RPBE-D3(0) on r²SCAN+rVV10 geometries gives NH3 (one molecule) on free-standing h-BN monolayer with a mono-H-terminated 13-atom pore (the three rings about one B, 9 rim atoms) (remark: r2SCAN+rVV10 missed its lab check on the few such cases measured; partly strain, at r2SCAN+rVV10's lattice constant) an activation energy for permeation from the physisorbed state of 0.022 eV.

r²SCAN+rVV10 predicts that the reaction Sn-O + HCl → Sn-Cl + H-O of one molecule with one Sn-O bond in amorphous phase of SnO2 (a single 1.97 Å bond, picked for its low product energy, between the attacked Sn (bound to 5 O) and the leaving O (bound to 2 Sn, bond angle 142°)) (remark: a learned potential made the glass; the molecule falls apart with no barrier; the attacked bond doesn't fully break) has a computed band gap E_g of the simulation cell (Γ point, product) of 1.31 eV.

rev-vdW-DF2 predicts that a vertically stacked bilayer of ZrSSe over ZrS2 (ZrSSe ordered Se-Zr-S from below) at the midway point between AbC AcB and AbC BaC stacking (sites labeled bottom to top, uppercase for anions and lowercase for cations, strained to the same lattice parameter) (remark: not checked against measurements; sensitive to the choice of valence shells) has a total energy minus that of the AbC AcB-stacked structure of 13.99 meV per unit cell and a vertical distance between the nearest atomic planes of adjacent layers of 3.117 Å.

r²SCAN-D4//ωB97X-D3(BJ) gives the bimolecular gas-phase exchange InH2F + SiH4 → InH3 + SiH3F (remark: not checked against measurements) an activation enthalpy at 298 K relative to the separated reactants on the singlet surface of -4.6 kJ mol⁻¹.

HSE06 ΔSCF on r²SCAN+rVV10 geometries predicts that a Hf atom (in C4H12HfN2; bonded to 2 N, and to 3 O of the surface) of the adsorbed product of the step O-H* + O-Hf(NMe2)3* → (O)2Hf(NMe2)2* + HNMe2 (earlier: Hf(NMe2)4 binds at O-H and loses NMe2 as HNMe2) on hydroxylated m-HfO2(001) slab with 7.6 bridge-bonded OH per nm² of surface (at a coverage of 0.95/nm²) (remark: not checked against measurements; the product may have lower forms; less sure for a transition metal in a compound) has a change in hafnium 4f7/2 binding energy from Hf bound to 4 N in tetrakis(dimethylamino)hafnium gas of 0.69 eV.

HSE06 on r²SCAN geometries gives an O atom (bonded to 3 In and 1 Zn at 1.93 to 2.32 Å) in amorphous indium zinc oxide with an atomic In:Zn ratio of 1:1 (quenched structure 7, no defects) (remark: such values missed their lab check; a learned potential made the glass) a ¹⁷O C_Q of -1.53 MHz.

DFT (r2SCAN) predicts that cleavage through a sheet of Cr on Co sites in the (111) plane of CoSi2 (Fm-3m) (fluorite-type structure, 2.05 Cr per nm² (1 per 4 primitive surface cells), charge-neutral cell, cleaved between atomic planes 1.53 Å apart, Si-terminated on both sides) (remark: not checked against measurements) has a change in relaxed work of separation per Cr atom (bulk-to-surface segregation energy, negative if embrittling) of -0.76 eV, a change in relaxed work of separation ΔW_sep/W_sep,0 relative to the pure crystal of -7.4 % and an energy per unit cross-sectional area to cleave into two relaxed surfaces of 3.11 J/m².

r²SCAN molecular dynamics gives a recoiling S atom in WS2 (2H form, one trajectory with 9.09 eV transferred to an atom bound to 3 tungsten atoms, supercell of 150 atoms at 0 K on the r2SCAN+rVV10 lattice, initial momentum approx. 3° off [000-1] and 128° off the direction toward a bonded neighbour, its line passing 0.2 Å from the W site 4.7 Å further on) a displacement of the primary knock-on atom from its lattice site at 4.37 fs of 0.32 Å, a displacement of the primary knock-on atom from its lattice site at 5.95 fs of 0.43 Å, a displacement of the primary knock-on atom from its lattice site at 9.26 fs of 0.65 Å, a displacement of the primary knock-on atom from its lattice site at 12.83 fs of 0.87 Å, a displacement of the primary knock-on atom from its lattice site at 18.92 fs of 1.20 Å and a displacement of the primary knock-on atom from its lattice site at 26.47 fs of 1.52 Å.

hybrid DFT (HSE06) predicts that Sb hopping between interstitial positions in InP (path: the lowest for long-range travel, charge +3) has an activation barrier for hopping of 0.91 eV.

r²SCAN+rVV10 predicts that a surface Ga atom (bonded to 4 O; 0.5 Å below the adsorbate-free surface's top heavy atom) beside reacted BCl3 (split into BCl2 (on Ga and O) and Cl (on Ga)) on pristine β-Ga2O3(010) (at a coverage of 0.73/nm²) (remark: the surface is metastable, as it has a lower form; other products may be lower) has a shortest Ga–O bond length of 1.74 Å and a longest Ga–O bond length of 2.21 Å.

r²SCAN+rVV10 gives antipolar o-HfO2 (Pbca) with 18.8% Ho cation substitution compensated by 4.69% vacancies on the O sublattice (fully relaxed, single Hf26Ho6O61 SQS) (remark: a more distorted form of the stress-free antipolar phase is lower) a mean net Bader charge of Ho of 2.20 e, a mean net Bader charge of Hf of 2.72 e and a mean net Bader charge of O of -1.38 e.

r²SCAN+rVV10 predicts that the reaction SbH3(g) → SbH2* + H* (dissociative adsorption; SbH2 goes to the Al atom and H to the As atom) at two bonded surface atoms (bare Al and bare As) on clean AlAs(110) (1.36 nm² cell) has a TS bond length of the new Sb-Al bond of 2.79 Å, a TS bond length of the new H-As bond of 1.80 Å, a saddle-point distance R(Sb···H) of the bond broken in the reaction of 2.29 Å and a lower bound on the imaginary frequency of the transition state of 399 cm-1.

LAK on r²SCAN geometries gives an In atom (bonded to 6 O; 2.83 Å from the defect) at interstitial H (charge +1; as a hydroxyl; nearest metals In at 2.5 Å, In at 2.6 Å, In at 2.7 Å, In at 2.8 Å and In at 2.9 Å) in In2O3 (amorphous) (remark: such values missed their lab check, which had only other elements; a learned potential made the glass) a ¹¹⁵In NMR quadrupolar coupling parameter C_Q of 136 MHz.

r²SCAN with HSE06 band edges predicts that Ca on Ti's site in cubic SrTiO3 (Pm-3m) (in the growth that favours it most, with chemical potentials relative to the elements of -5.31 eV for Ca and -8.87 eV for Ti) (remark: not checked against measurements) has a formation energy (charge 0, Fermi level at VBM) of 3.32 eV, a formation energy (charge -2, Fermi level at VBM) of 4.66 eV and a formation energy with the Fermi level at midgap of 1.33 eV.

TASK on r²SCAN+rVV10 geometries predicts that 2H-MoS2 (P63/mmc) substitutionally doped with rhenium to 5.8×10²⁰ cm⁻³ (3.12% of the molybdenum sites) (layered bulk, neutral dopants in a periodic supercell, undoped r2SCAN+rVV10 lattice parameters, without SOC) (remark: the same calculation in HSE06 missed its lab check; the sampled k-points may miss some valleys) has an electron effective mass from the plasma frequency (undoped host in jellium, same n) of 0.728 m_e and an unscreened free-carrier plasma energy of the undoped crystal with as many electrons and a uniform neutralising background of 1.04 eV.

RPBE on r²SCAN geometries gives Ag migration by the vacancy mechanism in TaB2 (P6/mmm) (on Ta's site, paired with a vacancy of Ta) (remark: the same calculation in r2SCAN missed its lab check; an upper bound) an E_a for diffusion at constant c_v of 5.33 eV.